DFT results

r2SCAN+rVV10 run on Bi2MnLa6 in P-62m, No. 189 finished: states at Fermi level with spin-orbit coupling = 0.66 per eV per atom
HSE06 with spin–orbit coupling run on Ba3CaGe2 in Ibam finished: undoped Seebeck coefficient (b, 300 K) = -28 μV/K, undoped Seebeck coefficient (b, 900 K) = 20 μV/K
r2SCAN run on PtIr2Rh2 in P-3m1, No. 164, iridium-193 Mössbauer spectra finished: quadrupole splitting (Ir) = 0.20 mm/s, field gradient Vzz (Ir) = 1.28 ×10²¹ V/m², field gradient's asymmetry (Ir) = 0.00
r2SCAN run on Nb12MnAl3 in Pmmm finished: mean spins by Hirshfeld partitioning (Mn) = 2.94 μB
r2SCAN run on In6Pt4Sr in I-42m, No. 121 finished: field gradient Vzz (Pt) = 11.1 ×10²¹ V/m², field gradient's asymmetry (Pt) = 0.95
r2SCAN run on IrPt3O8 in P63mc, No. 186, iridium-193 Mössbauer spectra finished: quadrupole splitting (Ir) = 4.03 mm/s, field gradient Vzz (Ir) = 26.1 ×10²¹ V/m², field gradient's asymmetry (Ir) = 0.00
r2SCAN with spin–orbit coupling run on Sc2ZrFe9 in R-3m finished: orbital moments (spins along c, Zr) = -0.024 μB, orbital moments (spins along a, Zr) = -0.020 μB
r2SCAN run on LiSi in I41/a, No. 88 finished: field gradient's asymmetry (Li) = 0.95, quadrupole coupling size (Li) = 0.041 MHz, highest NQR line (Li) = 0.023 MHz
r2SCAN shifted to the HSE06 gap run on Hg3KRb2F12 in P-1, No. 2 finished: calculated onset above band gap = 0.46 eV, onset of direct absorption at 10 per μm = 2.02 eV, direct absorption at 589 nm = 15 per μm, efficiency of an ideal solar cell 0.5 μm thick by direct absorption = 12.4 %
r2SCAN with spin–orbit coupling run on Ti3MnCu2Se8 in R-3m, No. 166 finished: orbital moments (spins along c, Mn) = 0.016 μB, orbital moments (spins along a, Mn) = 0.017 μB
HSE06 with spin–orbit coupling run on ordered GeSe0.75S0.25 in P-1, No. 2 finished: undoped conductivity over relaxation time (600 K) = 1.1e-05 ×10¹⁸ per Ω m s
r2SCAN run on Ba4KF10 in I4/m, No. 87 finished: spin wave stiffness = 500 meV Å², exchange stiffness = 0.67 pJ/m
r2SCAN run on amorphous Ti0.8Al0.2O1.9/InGaAs2 (remark: a learned potential made the glass; this method failed its lab check) finished: insulator density = 3.165 g/cm³, insulator's optical permittivity = 4.156
r2SCAN run on Al2Cu2NbTa in Amm2, No. 38 finished: electrons outside the atoms per formula unit = 0.19
r2SCAN run on Ga3AuSc3 in Imm2, No. 44 finished: field gradient Vzz (Au) = 35.3 ×10²¹ V/m², field gradient's asymmetry (Au) = 0.09, quadrupole coupling size (Au) = 467 MHz, highest NQR line (Au) = 234 MHz
r2SCAN run on AlTi3C2 in P63/mmc, No. 194, neutral missing Ti atom, 4f site at (1/3, 2/3, 0.13), Ti-rich limit finished: unrelaxed formation energy = 6.00 eV